Simulation summary

HSE06 ΔSCF on r²SCAN geometries run on GaAs, zinc replacing gallium (Zn_Ga), charge -1, atom: As with 3 Ga at 2.43 Å and 1 Zn at 2.44 Å, 2.4 Å from the defect (remark: such values missed their lab check; one k-point can split like atoms by about 0.3 eV) finished: change in arsenic 3d binding energy from its perfect-crystal value = -0.54 eV
HSE06 ΔSCF run on overlayer of Al2O3 on (001)-oriented In0.5Ga0.5As terminated by cations, As atom (bonded to 2 Ga at 2.42 to 2.49 Å and 2 In at 2.64 to 2.66 Å; 4.0 Å from the defect's centre; 7.8 Å into the In0.5Ga0.5As from the interface) at an As vacancy (charge +1; 7.9 Å into the In0.5Ga0.5As from the interface) in a stack (remark: atoms' shifts narrowly missed their lab check; one small model of the interface; the alloy is an ordered stand-in) finished: As 3d core-level shift (CLS) from the mean binding energy inside the In0.5Ga0.5As in the absence of the defect = 0.41 eV